Calculated properties

Ca on Hf's site next to Si on Hf's site in monoclinic HfO2 (P21/c) (charge -2, atom: Ca with 7 O at 2.18 to 2.42 Å, part of the defect) was studied in DFT (r2SCAN), where its net Bader charge on Ca in the ground state equals 1.57 e.